Computed values

- BaCaZnAu2 in I-4m2: r²SCAN cell volume per atom 26.4 Å3/atom